First-principles data

| Formula | System | Method | Remark | Result |
|---|---|---|---|---|
| gaseous AlMe2(dmp) | name: (3-dimethylaminopropyl)dimethylaluminium | binary-encounter-Bethe (BEB) theory on G0W0 levels//ωB97X-D3(BJ) | not checked against measurements | k_ion (Maxwellian electrons, k_BT = 2 eV) 7.9e-16 m³/s; k_ion (Maxwellian electrons, k_BT = 3 eV) 6.1e-15 m³/s; k_ion (Maxwellian electrons, k_BT = 5 eV) 3.8e-14 m³/s; k_ion (Maxwellian electrons, k_BT = 10 eV) 1.9e-13 m³/s |
| gaseous SiF3(OCH2CF3) | name: trifluoro(2,2,2-trifluoroethoxy)silane | binary-encounter-Bethe (BEB) theory on G0W0 levels//ωB97X-D3(BJ) | not checked against measurements | k_ion (Maxwellian electrons, k_BT = 2 eV) 3.5e-17 m³/s; k_ion (Maxwellian electrons, k_BT = 3 eV) 5.8e-16 m³/s; k_ion (Maxwellian electrons, k_BT = 5 eV) 6.7e-15 m³/s; k_ion (Maxwellian electrons, k_BT = 10 eV) 5.6e-14 m³/s |
| gaseous W(PF3)4 | name: tetrakis(trifluorophosphine)tungsten | binary-encounter-Bethe (BEB) theory on Hartree-Fock orbitals with an ωB97M-V threshold | not checked against measurements | k_ion (Maxwellian electrons, k_BT = 2 eV) 6.6e-16 m³/s; k_ion (Maxwellian electrons, k_BT = 3 eV) 4.2e-15 m³/s; k_ion (Maxwellian electrons, k_BT = 5 eV) 2.4e-14 m³/s; k_ion (Maxwellian electrons, k_BT = 10 eV) 1.3e-13 m³/s |
| gaseous SnCl(OEt) | name: chloro(ethoxo)tin | binary-encounter-Bethe (BEB) theory on G0W0 levels//ωB97X-D3(BJ) | not checked against measurements | k_ion (Maxwellian electrons, k_BT = 2 eV) 4e-16 m³/s; k_ion (Maxwellian electrons, k_BT = 3 eV) 3.4e-15 m³/s; k_ion (Maxwellian electrons, k_BT = 5 eV) 2.2e-14 m³/s; k_ion (Maxwellian electrons, k_BT = 10 eV) 1.1e-13 m³/s |
| gaseous GeEtCl | name: chloro(ethyl)germanium | binary-encounter-Bethe (BEB) theory on G0W0 levels//ωB97X-D3(BJ) | not checked against measurements | k_ion (Maxwellian electrons, k_BT = 2 eV) 4.6e-16 m³/s; k_ion (Maxwellian electrons, k_BT = 3 eV) 3.5e-15 m³/s; k_ion (Maxwellian electrons, k_BT = 5 eV) 2.1e-14 m³/s; k_ion (Maxwellian electrons, k_BT = 10 eV) 1e-13 m³/s |
| gaseous AuCl2 | name: gold dichloride | binary-encounter-Bethe (BEB) theory on Hartree-Fock orbitals with an ωB97M-V threshold | not checked against measurements | k_ion (Maxwellian electrons, k_BT = 2 eV) 1.4e-16 m³/s |
| gaseous CoCp(chd) | name: (1,3-cyclohexadiene)(cyclopentadienyl)cobalt | binary-encounter-Bethe (BEB) theory on Hartree-Fock orbitals with an ωB97M-V threshold | not checked against measurements; its ionization threshold is unsure | k_ion (Maxwellian electrons, k_BT = 2 eV) 1.2e-15 m³/s; k_ion (Maxwellian electrons, k_BT = 3 eV) 7.1e-15 m³/s; k_ion (Maxwellian electrons, k_BT = 5 eV) 3.8e-14 m³/s; k_ion (Maxwellian electrons, k_BT = 10 eV) 1.8e-13 m³/s |
| gaseous WCl2(OH) | name: dichloro(hydroxo)tungsten | binary-encounter-Bethe (BEB) theory on G0W0 levels//ωB97X-D3(BJ) | not checked against measurements | k_ion (Maxwellian electrons, k_BT = 2 eV) 5.2e-16 m³/s; k_ion (Maxwellian electrons, k_BT = 3 eV) 3.7e-15 m³/s; k_ion (Maxwellian electrons, k_BT = 5 eV) 2.2e-14 m³/s; k_ion (Maxwellian electrons, k_BT = 10 eV) 1.1e-13 m³/s |
| gaseous Cu(O2CH) | name: (formato)copper | binary-encounter-Bethe (BEB) theory on G0W0 levels//ωB97X-D3(BJ) | not checked against measurements | k_ion (Maxwellian electrons, k_BT = 2 eV) 1.9e-16 m³/s; k_ion (Maxwellian electrons, k_BT = 3 eV) 1.5e-15 m³/s; k_ion (Maxwellian electrons, k_BT = 5 eV) 1e-14 m³/s; k_ion (Maxwellian electrons, k_BT = 10 eV) 5.4e-14 m³/s |
| gaseous BOI | name: iodooxoboron | binary-encounter-Bethe (BEB) theory on G0W0 levels//ωB97X-D3(BJ) | not checked against measurements | k_ion (Maxwellian electrons, k_BT = 2 eV) 1.5e-16 m³/s; k_ion (Maxwellian electrons, k_BT = 3 eV) 1.4e-15 m³/s; k_ion (Maxwellian electrons, k_BT = 5 eV) 1e-14 m³/s; k_ion (Maxwellian electrons, k_BT = 10 eV) 5.4e-14 m³/s |
| gaseous Ba(OH)2 | name: dihydroxobarium | binary-encounter-Bethe (BEB) theory on G0W0 levels//ωB97X-D3(BJ) | not checked against measurements; too low, as an outer core shell is left out | k_ion (Maxwellian electrons, k_BT = 2 eV) 5.9e-16 m³/s; k_ion (Maxwellian electrons, k_BT = 3 eV) 3.7e-15 m³/s; k_ion (Maxwellian electrons, k_BT = 5 eV) 1.9e-14 m³/s; k_ion (Maxwellian electrons, k_BT = 10 eV) 7.8e-14 m³/s |
| gaseous HfFCl | name: chlorofluorohafnium | binary-encounter-Bethe (BEB) theory on G0W0 levels//ωB97X-D3(BJ) | not checked against measurements | k_ion (Maxwellian electrons, k_BT = 2 eV) 7.6e-16 m³/s; k_ion (Maxwellian electrons, k_BT = 3 eV) 4.1e-15 m³/s; k_ion (Maxwellian electrons, k_BT = 5 eV) 2e-14 m³/s; k_ion (Maxwellian electrons, k_BT = 10 eV) 8.1e-14 m³/s |